| compound | symmetry | functional | remark | energy of mixing from InGaN2 and InAlN2 in the R3m structure [meV/atom] |
|---|---|---|---|---|
| In3AlGa2N6 | Cm | DFT (PBE) | doubtful: it includes the strain energy of another functional's geometry | -0.733 |